Simulation summary

We ran RPBE ΔSCF on r²SCAN+rVV10 geometries on a C atom (bonded to 2 H, N and C; one of 2 alike) of intact adsorbed HNEt2 on pristine ruthenium (0001) substrate (adsorbate coverage of 0.99 per nm²) (remark: not checked against measurements) and found that its core-level C 1s binding-energy shift (relative to C bonded to 2 H, N and C in gaseous HNEt2, after adding the adsorbate-free surface's work function) is -0.75 eV.

When a C atom (bonded to O and 2 C; one of 2 alike) of intact adsorbed acetylacetone (enol) on TiO₂(001) (anatase, hydroxylated, terminal OH at 4.7 nm⁻²) (adsorbate coverage of 0.78 per nm²) is calculated with HSE06 ΔSCF on r²SCAN+rVV10 geometries (remark: not checked against measurements; the real surface's full reconstruction is left out; less sure, as electrons probably drifted into a level that the hole pulls down), the ΔEB(C 1s) relative to C bonded to O and 2 C in the free Hacac molecule, C–O 1.25 Å, C–C 1.43–1.50 Å is 0.26 eV.

We ran HSE06 ΔSCF on r²SCAN+rVV10 geometries on a C atom (bonded to H, 2 C and Mg; one of 3 alike) of intact adsorbed MgCp2 on pristine monoclinic HfO₂(1̄11) (adsorbate coverage of 0.76 per nm²) (remark: not checked against measurements; partly dissociated, with a bond stretched by over 18%) and found that its carbon 1s core-electron binding energy shift (ΔCEBE) relative to the C site bonded to H, 2 C and Mg in a free magnesocene molecule is -0.69 eV.

We ran PBEsol ΔSCF on r²SCAN+rVV10 geometries on a C atom (in C5H2F6O2; bonded to 3 F and C; one of 2 alike) of reacted hexafluoroacetylacetone (enol) (turned into C6H5F6O2 (with CH3 from the slab, on Si)) on am-SiO₂ with a surface concentration of 4.1 Si-CH₃ moieties per nm² (adsorbate coverage of 0.69 per nm²) (remark: not checked against measurements; one small patch, and a learned potential made the glass; other products may be lower) and found that its ΔBE(C 1s) relative to the C bonded to 3 F and C in gaseous hfacH, average of 2 such atoms is -1.59 eV.

We ran r²SCAN ΔSCF on r²SCAN+rVV10 geometries on a C atom (bonded to H, 2 C and Ru, and to Mo of the surface) of intact adsorbed Ru(EtCp)2 on bare Mo(110) (coverage 0.89 per nm²) (remark: not checked against measurements; partly dissociated, with a bond stretched by over 18%) and found that its EB(C 1s) + Φ(adsorbate-free surface) − EB(C 1s of C bonded to H, 2 C and Ru in gaseous Ru(EtCp)2, heavy neighbors at 1.43, 1.43 and 2.18 Å) is -1.06 eV, its initial-state part of the C 1s shift (relative to C bonded to H, 2 C and Ru in gaseous Ru(EtCp)2, 1.43, 1.43 and 2.18 Å from its heavy neighbours, after adding the adsorbate-free surface's work function) is 1.35 eV and its final-state (screening) part of the C 1s shift (relative to C bonded to H, 2 C and Ru in gaseous Ru(EtCp)2, 1.43, 1.43 and 2.18 Å from its heavy neighbours, after adding the adsorbate-free surface's work function) is -2.41 eV.

When a C atom (bonded to H, 2 C and Co; one of 5 alike) of intact adsorbed CoCp(CO)2 on a-Al₂O₃ with F coverage of 7.2 nm⁻² (adsorbate coverage of 0.90 per nm²) is calculated with PBEsol ΔSCF on r²SCAN+rVV10 geometries (remark: not checked against measurements; one small patch, and a learned potential made the glass; the surface is metastable, as it has a lower form; a bond of the surface opens), the core-level C 1s binding-energy shift (relative to C bonded to H, 2 C and Co in gaseous CoCp(CO)2) is 0.16 eV.

We ran HSE06 ΔSCF on r²SCAN+rVV10 geometries on a C atom (bonded to 3 H and C; 2.3 Å above the adsorbate-free surface's top heavy atom) of intact adsorbed AlEt3 on pristine monoclinic ZrO₂(1̄11) (adsorbate coverage of 0.75 per nm²) (remark: not checked against measurements) and found that its ΔBE(C 1s) vs. C bonded to 3 H and C in AlEt3(g) is -1.13 eV.

When a C atom (bonded to 3 H and C; one of 2 alike) of intact adsorbed iPrOH on bare Si(100) in the p(2×2) buckled-dimer reconstruction (adsorbate coverage of 0.85 per nm²) is calculated with PBEsol ΔSCF on r²SCAN+rVV10 geometries (remark: not checked against measurements), the core-level C 1s binding-energy shift relative to C bonded to 3 H and C in gaseous iPrOH, a mean over 2 such atoms is -0.23 eV.

We ran PBEsol ΔSCF on r²SCAN+rVV10 geometries on a C atom (in C5HF6O2, which has no bond to the surface; bonded to O and 2 C; one of 2 alike) of reacted hexafluoroacetylacetone (enol) (split into C5HF6O2 (with no bond to the surface) and H (on N)) on amorphous Si₃N₄ surface with 4.3 NH₂ and 4.3 NH groups per nm² (adsorbate coverage of 0.86 per nm²) (remark: not checked against measurements; one small patch, and a learned potential made the glass; the surface is metastable, as it has a lower form; other products may be lower; less sure, as electrons probably drifted into a level that the hole pulls down) and found that its core-level C 1s binding-energy shift (relative to C bonded to O and 2 C in gaseous Hhfac, a mean over 2 such atoms) is -3.22 eV.

When a C atom (bonded to H and 2 C, and to 2 Pd of the surface) of intact adsorbed Ru(EtCp)2 on pristine palladium (111) substrate (adsorbate coverage of 0.95 per nm²) is calculated with r²SCAN ΔSCF on r²SCAN+rVV10 geometries (remark: not checked against measurements; partly dissociated, with a bond stretched by over 18%), the EB(C 1s) + Φ(adsorbate-free surface) − EB(C 1s of C bonded to H, 2 C and Ru in gaseous Ru(EtCp)2, heavy neighbors at 1.43, 1.43 and 2.18 Å) is -0.41 eV, the initial-state part of the C 1s shift (relative to C bonded to H, 2 C and Ru in gaseous Ru(EtCp)2, 1.43, 1.43 and 2.18 Å from its heavy neighbours, after adding the adsorbate-free surface's work function) is 2.18 eV and the final-state (screening) part of the C 1s shift (relative to C bonded to H, 2 C and Ru in gaseous Ru(EtCp)2, 1.43, 1.43 and 2.18 Å from its heavy neighbours, after adding the adsorbate-free surface's work function) is -2.59 eV.

When a C atom (in C2H5N; bonded to 2 H and N, and to Rh of the surface) of the adsorbed product of the step NMe2* → MeN=CH2* + H* (earlier: NMe2 is adsorbed alone) on pristine rhodium (111) substrate (adsorbate coverage of 1.01 per nm²) is calculated with PBEsol ΔSCF on r²SCAN+rVV10 geometries (remark: not checked against measurements; the product may have lower forms), the core-level C 1s binding-energy shift (relative to C bonded to 3 H and N in gaseous HNMe2, after adding the adsorbate-free surface's work function) is -1.97 eV.

When a pair made of a titanium atom occupying a silicon lattice site and the nitrogen interstitial (Ti(Si)–Nᵢ) in 4H-silicon carbide (4H polytype, charge -1, on the Si site with 4 C at 1.88 to 1.89 Å and the C site with 4 Si at 1.88 to 1.90 Å, atom: C with 1 N at 1.38 Å, 2 Si at 1.79 Å and 1 Ti at 2.06 Å, 1.4 Å from the defect) is calculated with HSE06 ΔSCF on r²SCAN geometries (remark: such values missed their lab check), the carbon 1s core-electron binding energy minus its value at the same site in the defect-free lattice is -0.97 eV and the C 1s core-level shift with respect to the site-averaged pristine bulk value is -0.99 eV.